Computed values

When Hf4Te3Se5 (space group Pm) (temperature: 300, bands: hse06) is calculated with Boltzmann transport at a constant relaxation time (r2SCAN's bands fitted to HSE06's, with spin-orbit coupling), the intrinsic (undoped) thermoelectric power at 300 K is 185 μV/K.
When PbSnPoTe (space group R3m) (temperature: 300, bands: hse06) is calculated with Boltzmann transport at a constant relaxation time (r2SCAN's bands fitted to HSE06's, with spin-orbit coupling), the intrinsic (undoped) thermoelectric power at 300 K is -16 μV/K.
We ran Boltzmann transport at a constant relaxation time (r2SCAN's bands fitted to HSE06's, with spin-orbit coupling) on Sr2CaGe2N2 (space group P2_1/m) and found that its intrinsic (undoped) thermoelectric power at 300 K is -2 μV/K, its n-type conductivity mass at 300 K and a doping level of 10²⁰ cm⁻³ is 1.20 m0, its thermopower at 300 K for electron doping of 10²⁰ cm⁻³ within the constant scattering time approximation is -2 μV/K, its p-type conductivity mass at 300 K and a doping level of 10²⁰ cm⁻³ is 2.40 m0 and its Seebeck coefficient at 300 K and a hole concentration of 10²⁰ cm⁻³ in the constant relaxation time approximation is -2 μV/K.
When Ca2LaGeN (space group P4/mbm) (temperature: 300, bands: hse06) is calculated with Boltzmann transport at a constant relaxation time (r2SCAN's bands fitted to HSE06's, with spin-orbit coupling), the intrinsic (undoped) thermoelectric power at 300 K is -8 μV/K.